Computed values

At the r2SCAN meta-GGA level, Sc4Ag2MgCu in Amm2 shows a density of states within about 0.4 eV of the Fermi level of 0.794 states/eV per atom.
According to DFT (PBEsol), a neutral Pt vacancy defect (Vac_{Pt}) (4-fold site) in SrPt₄ZnSb in P1̄, triclinic (42-atom supercell, elemental reference states) has a formation energy of 0.57 eV.
At the HSE06 hybrid DFT level, Mo substituting for V in TaV2Ge6 in C222 (1 in 8) shows a density of states within about 0.4 eV of the Fermi level of 0.312 states/eV per atom.
At the MACE-MPA-0 (machine-learned potential) level, La₂Cu₂Al₅Ga in Amm2, orthorhombic shows a shear modulus (Hill average) of 51.09 GPa, a Young's modulus (Hill average) of 125.8 GPa, a highest zone-centre vibration of the computed cell of 313.5 cm⁻¹, an energy of mixing from LaCuGa3 and LaCuAl3 in the I4mm structure of -19.16 meV/atom, a Poisson's ratio (Hill average) of 0.232 and a longitudinal speed of sound in a polycrystal of 5.333 km/s.